## BH3 adsorbed on Ru(10-15) precovered with 2.4 Me-amd per nm², 1.69 nm² cell, Me-amd: N,N'-dimethylacetamidinate
rev-vdW-DF2 results
nearest surface Ru distance from adsorbate B: 2.19 Å
nearest surface Ru distance from adsorbate H: 1.75 Å
max. B-H bond length (adsorbate): 1.37 Å